DFT results

Within DFT (PBEsol), the (11-20) surface of ScPdSi [P-6m2] (4.2 Å film) is found to have a surface energy γ of 1.85 J m⁻².